Calculated properties

KRhTeSe (R3m, #160) by RPA@r²SCAN → energy of mixing from KRhSe2 and KRhTe2 in the R-3m structure 9.118 meV/atom